Computed values

AlAs (space group F-43m, cubic), P substituting for As at the (110) antiphase boundary, with an in-plane translation away from the ideal structure, q = 0 by r²SCAN (remark: not checked against measurements; the reference site may not be converged) → segregation energy (on the site nearest the fault plane, negative if bound) 0.068 eV, segregation energy (on the lowest site near the fault, negative if bound) -0.033 eV
4L-WSe2 (AbA CaC AcA CbC), site letters run upward through the stack, cations lowercase and anions uppercase by rev-vdW-DF2 with spin-orbit coupling (remark: not checked against measurements) → mean electrostatic potential at layer 2's atoms minus layer 1's (from the bottom) 60.2 mV, mean electrostatic potential at layer 3's atoms minus layer 2's (from the bottom) 0.0 mV, mean electrostatic potential at layer 4's atoms minus layer 3's (from the bottom) -60.2 mV
gas-phase ion-pair formation e⁻ + Si(nPr)Cl2 → SiCl2⁻ + nPr⁺ (rearranged) + e⁻ by r2SCAN-D4//ωB97X-D3(BJ) (remark: not checked against measurements) → thermochemical threshold energy at 0 K 7.89 eV
α-Al2O3 (space group R-3c, rhombohedral), Al-site Sb (Sb_Al), neutral defects, 1 × 10²⁰ cm⁻³, directionally averaged by r2SCAN + T-matrix and Boltzmann transport (remark: this method missed its lab check; may not be converged in the phonon mesh) → lattice thermal conductivity at 300 K (with only the defect's mass change) 30.1 W/(m K), lattice thermal conductivity at 300 K (with only the defect's force-constant change) 32.3 W/(m K)
monoclinic HfO2, Hf-site Cd (Cd_Hf), M_tot = 2 μ_B at q = +2, M_tot = 1 μ_B at q = +1 by DD-r2SCAN (remark: the same atoms are lower as another defect) → mass-weighted displacement ΔQ between the charge states (+2/+1) 3.35 amu^½ Å, largest displacement of an atom between the charge states (+2/+1) 0.15 Å
silicon (100)-(2×1) surface with one NH2 group and one hydrogen atom per dimer and the groups lined up on one side of the row, band of the bend of NH bonded to two Si (mixed with the wag of NH2 bonded to Si; the lower in wavenumber of 2 such; one mode per cell) at the reacting site after the step N-H* + SiMe3(NMe2) → N-SiMe3* + HNMe2, 1.2 nm² supercell by r2SCAN+rVV10 (remark: the product may have lower forms) → share of the named motion in the band 54 %
second intermediate in the aqueous cleavage of the Si-H bond of SiH(SiH3)2-H (a cluster model of silicon) by OH⁻, 2 further explicit waters, etchant at 1 mol/L, associative path; at this point: with the bond broken and a new group on the center by ωB97M-V/SMD//B3LYP-D4 → intrinsic atomic orbital charge on the central Si 0.70 e, intrinsic atomic orbital charge on the leaving H -0.51 e, Si-O Wiberg bond order (new bond) 0.79
wurtzite GaN, Ti interstitial defect (Ti_i), in the lowest-energy configuration along its migration path by PBEsol (remark: the supercell may bias an open shell's anisotropy; not checked against measurements) → lowest principal value of the elastic dipole (positive if it expands the crystal) (charge +2, Fermi level at the valence band top) 9.4 eV, middle principal value of the elastic dipole (positive if it expands the crystal) (charge +2, Fermi level at the valence band top) 21.5 eV, highest principal value of the elastic dipole (positive if it expands the crystal) (charge +2, Fermi level at the valence band top) 21.5 eV
MgAl2O4 spinel (space group Fd-3m), interstitial As by r²SCAN (remark: the spin is unsure; a lower state may be missing) → unpaired electrons (charge +5) 0.0, unpaired electrons (charge +3) 0.0, unpaired electrons (charge +2) 1, unpaired electrons (charge +1) 0.0, unpaired electrons (charge 0) 1, unpaired electrons (charge -1) 0.0
Mn at the (11-22)[1-100] symmetric tilt grain boundary in hcp Ru, substituted for Ru, areal solute concentration 1.06 atoms/nm² by LDA + Landauer transport (remark: the same calculation in r2SCAN missed its lab check on pure metals' clean boundaries; the functionals differ widely on the added resistance; what a magnetic solute adds depends strongly on the functional; may not be converged) → specific resistance of one spin channel alone (spin up) 0.809 fΩ m², specific resistance of one spin channel alone (spin down) 0.866 fΩ m²
the Cu adatom on fcc Cu(331), ideal cut by PBEsol (remark: the same calculation in r2SCAN missed its lab check) → migration barrier (along [-110]) 0.36 eV, activation energy of diffusion, formation plus migration (along [-110]) 0.71 eV, migration barrier (across [-110]) 0.85 eV, activation energy of diffusion, formation plus migration (across [-110]) 1.20 eV
surface reaction MoO2Br2(ads) + Zn(ads) → MoO2Br(ads) + ZnBr(ads) on Mo(110) by harmonic transition-state theory on r2SCAN+rVV10//rev-vdW-DF2 (remark: the same calculation in rev-vdW-DF2 missed its lab check on barriers; only an estimate, as no saddle converged) → log10 of the forward rate constant in s⁻¹ (200 °C, per site at unit coverages) -3.3, log10 of the forward rate constant in s⁻¹ (300 °C, per site at unit coverages) -0.5, log10 of the forward rate constant in s⁻¹ (400 °C, per site at unit coverages) 1.6, log10 of the backward rate constant in s⁻¹ (300 °C, per site at unit coverages) 2.6
[YF3(OH)(H2O)2]⁻ in aqueous solution, distorted coordination octahedron, total spin 0 by ωB97M-V/SMD//B3LYP-D4 with no outer waters → HOMO energy -10.111 eV, LUMO energy (may be a diffuse state) 0.630 eV, continuum solvation energy -386.5 kJ/mol, dipole moment (about the center of mass) 14.03 D
reaction TaF* → Ta* + F* on N-terminated ε-TaN(10-11) by optB88-vdW//rev-vdW-DF2 (remark: the same calculation in rev-vdW-DF2 missed its lab check) → activation barrier from the adsorbed reactant 1.30 eV
a-In–Ga–Zn–O with cation ratio In:Ga:Zn = 2:1:1, O atom (neighbours Ga at 1.94 Å (which has 4 O), Zn at 2.06 Å (5 O), In at 2.07 Å (6 O), In at 2.23 Å (5 O)), defect-free quenched configuration #4, spectral broadening 1 eV, measured ZnO peak used as the energy calibration standard by LAK with a full core hole on r2SCAN geometries (remark: such values missed their lab check; a learned potential made the glass) → onset of the O K-edge absorption (where the cross-section reaches 0.25 Mb) 531.92 eV, centroid of the O K-edge absorption (over 528 to 548 eV) 538.82 eV, peak energy of the O K-edge absorption (1st of 3 peaks) 533.8 eV, peak energy of the O K-edge absorption (2nd of 3 peaks) 537.4 eV, peak energy of the O K-edge absorption (3rd of 3 peaks) 539.8 eV
interstitial H2 molecule in amorphous In-Ga-Zn oxide (In:Ga:Zn = 4:2:3), averaged over sites lining the voids by HISS + transition-state theory with r2SCAN prefactors (remark: a learned potential made the glass; not checked against measurements) → log10 of the lowest-barrier hop's rate per second (charge 0, from H2 to one H on metal and a hydroxyl, at 100 °C) 5.9, log10 of the lowest-barrier hop's rate per second (charge 0, from H2 to one H on metal and a hydroxyl, at 250 °C) 7.7, log10 of the lowest-barrier hop's rate per second (charge 0, from H2 to one H on metal and a hydroxyl, at 400 °C) 8.8